A neutral V<sub>Al</sub> center (site 3 of 4) in Sc<sub>2</sub>GaAl<sub>5</sub>N<sub>8</sub> (Cm) (supercell size: 32 atoms) was studied in DFT-PBEsol, where its total magnetic moment per cell equals 1 Bohr magnetons and its largest on-site spin moment equals 0.476 Bohr magnetons.

Within DFT-PBEsol, a neutral Cu-on-Rh antisite in RhCu (P4/nmm) (32-atom cell) is found to have a N(E) within ~0.4 eV of E<sub>F</sub> of 0.978 states/eV per atom.

Within DFT-PBEsol, Ba<sub>2</sub>MgAu<sub>6</sub>Si(10-10) (R-3m) (7.8 Å thick film) is found to have a theoretical VBM–CBM gap of 0.00 eV.

A Te<sub>S</sub> center (next to 1 Mo and 2 Nb) in a sheet of NbMoS<sub>2</sub>Se<sub>2</sub> (site fraction 1/12) was studied in DFT-HSE06 (remark: doubtful: it includes the strain energy of another functional's geometry), where its energy of substitution equals 0.78 eV.

Within DFT-PBEsol, CdZn<sub>2</sub>S<sub>3</sub>(100) (Imm2) (7.7 Å thick film) is found to have a VBM depth below vacuum of 6.03 eV.

Within r2SCAN+SOC, TaPd(110) (P4/nmm) (4.6 Å thick film) (remark: doubtful: it includes the strain energy of another functional's geometry) is found to have a specific surface energy of 2.20 J/m².

Within HSE06+D3(BJ), a neutral S vacancy (site 3 of 5) in Hf2Zr2NbS10 (P-3m1) (45-atom cell) is found to have a N(E) within ~0.4 eV of E<sub>F</sub> of 0.309 states/eV per atom.

MgCu<sub>2</sub>TiS<sub>4</sub> (I-4) was studied in PET-OMat-S+D3(BJ) (machine-learned potential), where its heat of formation equals -0.94 eV per atom.

A Pt<sub>Cu</sub> center in chalcopyrite CuInSe<sub>2</sub> (I-42d) (site fraction 1/8) was studied in DFT-HSE06 (remark: doubtful: it includes the strain energy of another functional's geometry), where its energy of substitution equals 1.88 eV.

Ca<sub>8</sub>As<sub>4</sub>BrClI<sub>2</sub> (P2/m) was studied in PET-OMat-S (machine-learned potential), where its heat of formation equals -1.55 eV per atom.

Within DFT-r2SCAN, S substituting for F in SrY2F8 (P4/mmm) (1 in 24) is found to have a theoretical largest E<sub>g</sub> near the Fermi energy of 3.686 eV and a theoretical occupied-unoccupied gap of 1.486 eV.

Within DFT-r2SCAN, Sc<sub>3</sub>Ru<sub>2</sub>Ni(110) (P4/mmm) (9.0 Å thick film) is found to have a nearest-neighbor distance averaged over all atoms of 2.660 Å, a film thickness (nucleus to nucleus) of 6.772 Å and a smallest interatomic separation of 2.580 Å.

A Si<sub>In</sub> center in MgLaZnIn<sub>2</sub> (I-4m2) (site fraction 1/10) was studied in DFT-HSE06, where its energy of substitution equals -0.04 eV.

A Sb<sub>Pt</sub> center in CsHPtF<sub>6</sub> (C2) (site fraction 1/4) was studied in TASK, where its total magnetic moment per cell equals 1 Bohr magnetons and its largest on-site spin moment equals 0.358 Bohr magnetons.

V<sub>4</sub>Ru<sub>3</sub>Co(110) (P4/mmm) (6.3 Å thick film) was studied in DFT-PBEsol, where its E<sub>vac</sub> − E<sub>F</sub> equals 4.75 eV.

A neutral V<sub>Mg</sub> center (site 2 of 3) in Mg<sub>3</sub>Cd<sub>5</sub>Te<sub>8</sub> (Pm) (vs. pure elements, 32 atoms/cell) was studied in DFT-HSE06 (remark: doubtful: it includes the strain energy of another functional's geometry), where its ΔE<sub>f</sub> equals 4.55 eV.

Within DFT-r2SCAN, γ′-Ni<sub>3</sub>Al(311) (5.3 Å thick film) is found to have a N(E) within ~0.2 eV of E<sub>F</sub> of 0.793 states/eV per atom, a spin polarisation in the vicinity of the Fermi level of -56.19 % and a largest on-site spin moment of 0.595 Bohr magnetons.

ScZrCoGe<sub>2</sub> (C2/m) was studied in DFT-r2SCAN, where its N(E) within ~0.4 eV of E<sub>F</sub> equals 0.557 states/eV per atom.

Within WC, Au substituting for Zn in BaZnGe3 (I4mm) (1 in 5) is found to have a N(E) within ~0.4 eV of E<sub>F</sub> of 0.319 states/eV per atom.

Ti<sub>2</sub>W<sub>2</sub>C<sub>3</sub>(110) (C2/m) (8.7 Å thick film) was studied in DFT-r2SCAN, where its nearest-neighbor distance averaged over all atoms equals 2.056 Å, its film thickness (nucleus to nucleus) equals 7.693 Å and its smallest interatomic separation equals 1.966 Å.

Within PBEsol+DMFT, YTi<sub>2</sub>Al<sub>4</sub>(100) (I4/mmm) (3.4 Å thick film) is found to have a largest long-lived d-shell local moment in the paramagnetic state of 0.408 Bohr magnetons, a largest instantaneous d-shell magnetic moment of 1.729 Bohr magnetons and a m*/m<sub>band</sub> of 1.191.

Within PBEsol+DMFT, CuAg<sub>3</sub>Au<sub>4</sub>O<sub>8</sub> (Pm) is found to have a theoretical VBM–CBM gap of 0.00 eV.

Within HSEsol, a Zr<sub>Au</sub> center in B11 TiAu (P4/nmm) (6.25% Zr-doped) is found to have a N(E) within ~0.4 eV of E<sub>F</sub> of 0.446 states/eV per atom.

Pb<sub>3</sub>Sn<sub>3</sub>SeTe<sub>5</sub>(110) (P2/m) (11.6 Å thick film) was studied in HISS, where its theoretical VBM–CBM gap equals 0.69 eV.

Within SG4, a neutral Sc<sub>Pd</sub> center (site 4 of 5) in Sc<sub>3</sub>Pd<sub>12</sub>Sb (P4/mmm) (vs. pure elements, 32 atoms/cell) (remark: doubtful: it includes the strain energy of another functional's geometry) is found to have a ΔE<sub>f</sub> of -0.29 eV.

A free-standing 2D crystal of CrPd<sub>2</sub>O<sub>6</sub> (C2/m) (1-layer) was studied in rVV10, where its E<sub>vac</sub> − E<sub>F</sub> equals 7.35 eV.

Within DFT (LDA), the (10-10) surface of ScMoO2 (R-3m) (3.5 Å film) is found to have a theoretical VBM–CBM gap of 0.00 eV.

A Br<sub>I</sub> center in IrTe<sub>6</sub>I<sub>3</sub> (R-3c) (site fraction 1/12) was studied in HSE06+D3, where its theoretical largest E<sub>g</sub> near the Fermi energy equals 1.538 eV and its theoretical occupied-unoccupied gap equals 1.538 eV.

The (100) surface of Ag5Al3 (C2/m) (4.6 Å film) was studied in DFT-r2SCAN, where its specific surface energy equals 0.96 J/m².

AuSnInSe<sub>3</sub>(010) (Cmcm) (13.9 Å thick film) was studied in GAM, where its theoretical VBM–CBM gap equals 1.12 eV.

Nb<sub>5</sub>In<sub>2</sub>(100) (C2/m) (5.0 Å thick film) was studied in DFT-r2SCAN, where its specific surface energy equals 2.00 J/m².

Measurements on Al2O3 (phase not stated) find a mean surface energy of 0.905 J/m² (face). Within rigid-ion Morse (force field), Al<sub>2</sub>O<sub>3</sub>(010) (C2/c) (11.5 Å thick film) is found to have a specific surface energy of 2.32 J/m².